r²SCAN+rVV10 run on SnPdY (F-43m) finished: enthalpy of formation = -0.9 eV per atom
DFT (PBE) run on Ni2GeSi (P21/m), at p = 6 GPa finished: Fermi-level density of states = 0.252 states/eV per atom
DFT-LDA run on TiWS2Se2 (P3m1) finished: mean density of states in a window of roughly ±0.4 eV centred on E_F = 0.267 states/eV per atom
DFT-LDA run on Si5C3Ge2 (Imm2) finished: enthalpy of formation = 0.5 eV per atom
HSE06 hybrid DFT run on rhombohedral perovskite MnLaO3 finished: magnetic moment = 0.8 μ_B/atom
GW (G₀W₀@PBE) run on LiAg2Cl2Br (P3m1) finished: theoretical band gap = 3.3 eV
DFT-LDA run on Be5S4Se (I-4m2) (remark: doubtful) finished: effective mass of electrons = 0.35 m0
DFT (PBEsol) run on MnMg6LiO8 (P4/mmm), (100)-plane biaxial strain: +2%, cell clamped out of plane finished: theoretical band gap = 0.0 eV
DFT (PBEsol) run on antifluorite Rb2S (Fm-3m) (remark: without LO-TO splitting) finished: ω_max(Γ) = 146 cm^-1
DFT (PBE) run on Hf2CoPt3Si4 (P-4m2), +1.5% biaxial strain in the (001) plane finished: mean density of states in a window of roughly ±0.2 eV centred on E_F = 0.560 states/eV per atom, electron spin polarization in an energy window around E_F = -2.14 %, max. atomic spin moment m_s = 0.815 μB, strain energy per atom = 3.011 meV atom⁻¹, average in-plane stress (tensile positive) = 2.204 GPa
MACE-MPA-0 (machine-learned potential) run on MnMg4O5 (I4/mmm) (remark: without LO-TO splitting) finished: ω_max(Γ) = 516 cm^-1
MACE-MPA-0 (machine-learned potential) run on TaHfBa2O6 (P4/mmm) finished: enthalpy of formation = -3.2 eV per atom